First-principles data

Task: estimate the DFT (r2SCAN) result for CaLaGe (P-62m).
Answer: m(Ca) 0.12 μB and m(La) 0.28 μB

Task: estimate the DFT (r2SCAN) result for La$_3$Ag$_4$P$_4$O$_2$ (I4/mmm).
Answer: free-carrier plasma frequency 2.42 eV, rms band velocity at the Fermi level 4.40 ×10⁵ m/s, bulk resistivity × electron mean free path 40.5 ×10⁻¹⁶ Ω m², smallest intraband plasma frequency 0.54 eV, ω$_p$,max 2.94 eV and resistivity × MFP along the best axis 27.9 ×10⁻¹⁶ Ω m²

Q: What does r2SCAN+rVV10 give for hexagonal BaBr$_2$?
A: The 5p orbital population per Ba atom (occupied states) is 6.0, the band center ε_5p − E$_{VBM}$ of occupied Ba states is -11.21 eV, the 4p orbital population per Br atom (occupied states) is 5.8 and the band center ε_4p − E$_{VBM}$ of occupied Br states is -1.15 eV.

Task: estimate the r2SCAN+rVV10 result for BSF (P2$_1$/m).
Answer: 2p orbital population per B atom (occupied states) 1.3, band center ε_2p − E$_{VBM}$ of occupied B states -4.69 eV, 3p orbital population per S atom (occupied states) 4.1, band center ε_3p − E$_{VBM}$ of occupied S states -2.73 eV, 2p orbital population per F atom (occupied states) 5.5 and band center ε_2p − E$_{VBM}$ of occupied F states -5.37 eV

Q: What does DFT (r2SCAN) give for Hf5Ru4Ag (P4/mmm)?
A: The electric field gradient V$_{zz}$ at Ag is 4.11 ×10²¹ V/m² and the Ag-site field-gradient asymmetry parameter is 0.00.

Task: estimate the DFT (r2SCAN) result for the 193Ir Mössbauer spectrum of V3Ir2Pt3 (Immm).
Answer: Ir isomer shift relative to Ir metal 0.68 mm/s

Q: What does DFT (r2SCAN) give for Li$_5$IrO$_4$ (C2/m)?
A: The m$_e$* (DOS) is 4.4 m_0, the effective density of states for electrons at T = 300 K is 2.3e+20 cm⁻³, the E(next same-spin CB) − E(lowest CB) is 0.35 eV, the hole effective mass m$_h$* is 5.0 m_0, the m*$_{DOS}$,h is 4.6 m_0 and the valence-band effective DOS at 300 K is 2.4e+20 cm⁻³.

Q: What does hybrid DFT (HSE06) give for TlBr$_3$ (C2/m)?
A: The calculated minimum direct energy gap is 2.44 eV, the calculated band gap in the presence of spin-orbit coupling is 2.25 eV and the calculated lowest direct energy gap with spin–orbit effects is 2.34 eV.

Task: estimate the DFT (r2SCAN) result for YPt6B2 (P6/mmm).
Answer: colour parameter L* 78, a* -4, colour coordinate b* -4 and chroma C* 6

Task: estimate the DFT (r2SCAN) result for RbInZrF$_6$ (P-31c).
Answer: 4p orbital population per Rb atom (occupied states) 6.0, band center ε_4p − E$_{VBM}$ of occupied Rb states -9.46 eV, 5s orbital population per In atom (occupied states) 1.8, band center ε_5s − E$_{VBM}$ of occupied In states -1.34 eV, 5p orbital population per In atom (occupied states) 0.4 and band center ε_5p − E$_{VBM}$ of occupied In states -4.22 eV

Task: estimate the r2SCAN+rVV10 result for Tl$_3$TbBi$_2$Se$_6$ (C2/m).
Answer: nearest-neighbour Tb–Se distance 2.89 angstrom, nearest-neighbour Bi–Se distance 2.94 angstrom and nearest-neighbour Tl–Se distance 3.25 angstrom

Task: estimate the DFT (r2SCAN) result for NaBa$_2$LaF$_8$ (I-4m2).
Answer: 2p orbital population per F atom (occupied states) 5.7 and band center ε_2p − E$_{VBM}$ of occupied F states -0.80 eV

Task: estimate the r2SCAN+rVV10 result for KAgPuTeSe$_2$ (P2$_1$/m).
Answer: Pu-site μ$_{spin}$ magnitude (incl. SOC) 4.18 μB and total spin mag. moment incl. SO coupling 4.05 μB per formula unit

Task: estimate the DFT (r2SCAN) result for Ba$_2$Cu$_3$Zn (Fmmm).
Answer: real part of the dielectric function at 633 nm -8.3 and imaginary dielectric function ε$_2$(633 nm) 12

Q: What does DFT (r2SCAN) give for Pt$_6$Sn$_2$B (C2/m)?
A: The ΔE$_f$ is -0.33 eV per atom.

Task: estimate the hybrid DFT (HSE06) result for Sr$_2$BiBr (R-3m).
Answer: calculated minimum direct energy gap 1.14 eV, calculated band gap in the presence of spin-orbit coupling 0.61 eV and calculated lowest direct energy gap with spin–orbit effects 0.61 eV

Task: estimate the DFT (r2SCAN) result for ZrFe$_2$Pd$_8$ (C2/m).
Answer: density of states at the Fermi energy 0.55 per eV per atom

Q: What does hybrid DFT (HSE06) give for Tl$_2$PbTa$_2$O$_7$ (I4/mmm)?
A: The calculated minimum direct energy gap is 3.59 eV, the calculated band gap in the presence of spin-orbit coupling is 2.99 eV and the calculated lowest direct energy gap with spin–orbit effects is 3.36 eV.

Q: What does r2SCAN+rVV10 give for Pd$_3$IrTe$_8$ (C2/m)?
A: The mean atomic volume is 24.5 A^3/atom.

Q: What does DFT (r2SCAN) give for Zr$_5$MnZn$_4$ (P4/mmm)?
A: The stiffness coefficient c$_{11}$ is 132 GPa, the stiffness coefficient c$_{12}$ is 96.9 GPa, the stiffness coefficient c$_{13}$ is 86.5 GPa, the stiffness coefficient c$_{33}$ is 126 GPa, the stiffness coefficient c$_{44}$ is 69.2 GPa and the stiffness coefficient c$_{66}$ is 70.8 GPa.

Q: What does r2SCAN+rVV10 shifted to the HSE06 gap give for LiTl2RhCl6 (P-3m1)?
A: The E$_{onset}$ (direct absorption, α = 1/μm) is 3.25 eV, the calculated absorption onset energy minus bandgap is 0.21 eV, the E$_{onset}$ (direct absorption, α = 10/μm) is 4.54 eV, the direct absorption coefficient at 589 nm is 0.00 per μm and the ideal solar conversion efficiency of a 0.5 micron thick PV cell without phonon-assisted absorption is 2.4 %.

Task: estimate the DFT (r2SCAN) result for BaBiBS4 (C2/m).
Answer: 5p orbital population per Ba atom (occupied states) 6.0, band center ε_5p − E$_{VBM}$ of occupied Ba states -12.02 eV, 6s orbital population per Bi atom (occupied states) 1.9, band center ε_6s − E$_{VBM}$ of occupied Bi states -9.82 eV, 6p orbital population per Bi atom (occupied states) 2.2 and 2p orbital population per B atom (occupied states) 2.3

Q: What does r2SCAN+U shifted to the HSE06 gap give for La$_2$Mo$_2$O$_7$ (Pnnm)?
A: The refractive index n$_a$ at 589 nm is 2.78, the refractive index for 589 nm light polarised parallel to the b-axis is 2.45 and the n (E ∥ c, λ = 589 nm) is 2.61.

Task: estimate the DFT (r2SCAN) result for GdIr$_3$B$_2$ (P6/mmm).
Answer: absorptive part ε$_2$ of the interband dielectric function averaged from 800 to 2500 nm 17